We ran PBE+D3(BJ) on tetragonal Li3PS4 [I-42m] (under biaxial strain of +1.5% in the (110) plane, other dimensions fixed) (remark: doubtful) and found that its hole mass (harmonic mean over directions) is 1.551 m_e.
When monoclinic Rb2TaNbO6 [Pm] (lattice fixed to that of K2TaNbO6) is calculated with BLYP (remark: doubtful), the hole mass (harmonic mean over directions) is 1.462 m_e.
We ran PBEsol on MgGeO3 [C2/m] (-2% biaxial strain in the (001) plane) (remark: doubtful) and found that its hole mass (harmonic mean over directions) is 2.801 m_e and its energy relative to the unstrained cell is 8.346 meV/atom.
We ran PBE on ZrSi2N4 [Pm] (-1.2% uniaxial strain along [010]) (remark: doubtful) and found that its hole mass (harmonic mean over directions) is 1.452 m_e.